SiTe in Cmc21, at 600 K / r²SCAN+rVV10 / median group velocity of heat-carrying phonons along the direction of lowest thermal conductivity 1.2 km/s / median τ$_{ph}$ (heat carriers, lowest-κ direction) 23 ps
orthorhombic Rb$_{2}$MnCrS$_{4}$ in No. 70, for T = 300 K / r²SCAN+rVV10 / median phonon group velocity (heat-carrying modes, κ$_{max}$ direction) 1.9 km/s / median phonon scattering time for heat-carrying modes in the direction of best heat conduction 1.6 ps
rhombohedral ScSiSe$_{3}$ in No. 148, for T = 300 K / r²SCAN+rVV10 / median phonon group velocity (heat-carrying modes, κ$_{max}$ direction) 2.2 km/s / median phonon scattering time for heat-carrying modes in the direction of best heat conduction 22 ps
orthorhombic AuAlSe$_{2}$ in No. 72, for T = 600 K / r²SCAN+rVV10 / median phonon group velocity (heat-carrying modes, κ$_{max}$ direction) 1.7 km/s / median phonon scattering time for heat-carrying modes in the direction of best heat conduction 3.1 ps
orthorhombic BaZnOSe in No. 63, for T = 300 K / r²SCAN / median group velocity of heat-carrying phonons along the direction of lowest thermal conductivity 1.8 km/s / median τ$_{ph}$ (heat carriers, lowest-κ direction) 9.9 ps
CaSn2O3 in Pnma, at 300 K / r²SCAN+rVV10 / median group velocity of heat-carrying phonons along the direction of lowest thermal conductivity 1.4 km/s / median τ$_{ph}$ (heat carriers, lowest-κ direction) 66 ps
PtSe2 in R-3m, at 600 K / r²SCAN+rVV10 / median phonon group velocity (heat-carrying modes, κ$_{max}$ direction) 2.1 km/s / median phonon scattering time for heat-carrying modes in the direction of best heat conduction 25 ps
BaB2S6 in Cmce, at 300 K / r²SCAN / median phonon group velocity (heat-carrying modes, κ$_{max}$ direction) 1.7 km/s / median phonon scattering time for heat-carrying modes in the direction of best heat conduction 3.4 ps
monoclinic CsAuPSeS$_{2}$ in No. 12, for T = 600 K / r²SCAN+rVV10 / median group velocity of heat-carrying phonons along the direction of lowest thermal conductivity 1.0 km/s / median τ$_{ph}$ (heat carriers, lowest-κ direction) 5.3 ps
Sr4PBr5 in C2/m, at 300 K / r²SCAN+rVV10 / median group velocity of heat-carrying phonons along the direction of lowest thermal conductivity 0.92 km/s / median τ$_{ph}$ (heat carriers, lowest-κ direction) 6.9 ps
RbV5S8 in Cm, at 600 K / r²SCAN / median phonon group velocity (heat-carrying modes, κ$_{max}$ direction) 2.0 km/s / median phonon scattering time for heat-carrying modes in the direction of best heat conduction 3.5 ps
monoclinic Mg$_{2}$P$_{2}$Se$_{6}$ in No. 12, for T = 300 K / r²SCAN+rVV10 / median group velocity of heat-carrying phonons along the direction of lowest thermal conductivity 1.6 km/s / median τ$_{ph}$ (heat carriers, lowest-κ direction) 56 ps